Compound; Case; Method; Remark; Transition-state destabilization relative to the clean surface, both energies referenced to the gas (positive = less stable) [eV]
reaction Ru(cymene)(tmm)* → Ru(tmm)* + cymene* on Ru(0001) precovered with 1.9 tmm per nm²; 1.59 nm² cell, cymene: p-cymene, tmm: trimethylenemethane; optB88-vdW//rev-vdW-DF2; "the same calculation in rev-vdW-DF2 missed its lab check on clean surfaces' barriers; DFT didn't follow the whole path; it binds differently on the clean surface; the clean surface's value is doubtful"; 0.90
reaction Al(CH3)3* → Al(CH3)2* + CH3* on Al-terminated γ-TiAl(110) precovered with 4.4 N(CH3)2 per nm²; 1.37 nm² cell; optB88-vdW//rev-vdW-DF2; "the same calculation in rev-vdW-DF2 missed its lab check on clean surfaces' barriers; the saddle has no imaginary mode on a rigid slab; the layer rearranges into a higher form than its reference, and a lower one may exist; it binds differently on the clean surface"; 1.80
reaction Cu(dmap)2* → Cu(dmap)* + dmap* on Al-terminated θ-CuAl2(001) precovered with 21.9 Cu per nm²; 1.83 nm² cell, dmap: 1-dimethylamino-2-propoxide; RPBE//rev-vdW-DF2; "the layer has a lower arrangement that the search missed; the saddle has no imaginary mode on a rigid slab; the layer rearranges into a lower form than its reference; the layer is metastable; the clean surface was searched harder than the layer; the clean surface's value is doubtful"; 1.02
the reaction Rh(acac)(cod)* + O* → Rh(CH3C(O)CHC(CH2)O)(cod)* + OH* on Rh(111) precovered with 7.6 O per nm²; 1.57 nm² cell, acac: acetylacetonate, cod: 1,5-cyclooctadiene; RPBE//rev-vdW-DF2; "the layer has a lower arrangement that the search missed; the layer rearranges into a higher form than its reference, and a lower one may exist; the search may have missed a lower arrangement of the layer; the clean surface's cell may differ in width; it binds differently on the clean surface"; 2.39
the reaction IrCp(CO)2* + H* → Ir(CO)2* + CpH* on Ir(211) precovered with 5.5 H per nm²; 1.82 nm² cell; optB88-vdW//rev-vdW-DF2; "the same calculation in rev-vdW-DF2 missed its lab check on clean surfaces' barriers; the clean surface's value is doubtful; the barrier may be too low, as DFT didn't follow the whole path; only an estimate, as no saddle converged; the clean surface's cell may differ in width"; 1.77
reaction Si2H6* → SiH3SiH2* + H* on Si-terminated PtSi(011) (axes b < a < c) precovered with 15.8 Si per nm²; 1.58 nm² cell; RPBE//rev-vdW-DF2; "the search may have missed a lower arrangement of the layer; the clean surface was searched harder than the layer"; 0.40
reaction Mo(CH2CHCH2)Cp(CO)2* + H* → Mo(CH2CHCH2)(CO)2* + CpH* on Mo(110) precovered with 11.4 H per nm²; 1.75 nm² cell; r2SCAN+rVV10//rev-vdW-DF2; "the same calculation in rev-vdW-DF2 missed its lab check on clean surfaces' barriers; the barrier may be too high, as the path starts above the reactants' lowest state; only an estimate, as no saddle converged; the clean surface's cell may differ in width; the clean surface's value is doubtful; it binds differently on the clean surface"; 2.00
reaction AlH3(N(CH3)3)* → AlH2(N(CH3)3)* + H* on Al-terminated Al3Ta(110) precovered with 17.2 Al per nm²; 1.4 nm² cell; optB88-vdW//rev-vdW-DF2; "the same calculation in rev-vdW-DF2 missed its lab check on clean surfaces' barriers; the clean surface's value is doubtful"; 0.97
reaction AlH3(N(CH3)3)* → AlH3* + N(CH3)3* on Al/Ni-terminated NiAl(110) precovered with 2.1 PF3 per nm²; 0.94 nm² cell; optB88-vdW//rev-vdW-DF2; "the same calculation in rev-vdW-DF2 missed its lab check on clean surfaces' barriers; only an estimate, as no saddle converged; the clean surface's value is doubtful"; -0.18
the reaction TaCl* → Ta* + Cl* on Si-terminated TaSi2(10-12) precovered with 5.2 Cl per nm²; 1.53 nm² cell; r2SCAN+rVV10//rev-vdW-DF2; "the same calculation in rev-vdW-DF2 missed its lab check on clean surfaces' barriers; the barrier may be too high, as the path starts above the reactants' lowest state; the saddle has no imaginary mode on a rigid slab; the surface itself rearranges; the layer rearranges into a higher form than its reference, and a lower one may exist; the barrier may be too low, as DFT didn't follow the whole path"; 2.43
formation of Al(CH3)2* and H* from AlH(CH3)2* on the Al/Sc-terminated Al3Sc(111) slab with N(CH3)2 preadsorbed at a surface density of 4.3 nm⁻²; 1.16 nm² cell; r2SCAN+rVV10//rev-vdW-DF2; "the same calculation in rev-vdW-DF2 missed its lab check on clean surfaces' barriers; it binds differently on the clean surface"; 0.28
splitting of Al(CH3)3* into Al(CH3)2* and CH3* on the aluminum-terminated (100) face of RuAl already carrying 13.0 adsorbed fluorine atoms per square nanometer; 1.07 nm² cell; rev-vdW-DF2; "this method missed its lab check on clean surfaces' barriers; the surface itself rearranges; the layer rearranges into a higher form than its reference, and a lower one may exist; an earlier saddle may be higher; it binds differently on the clean surface"; -0.40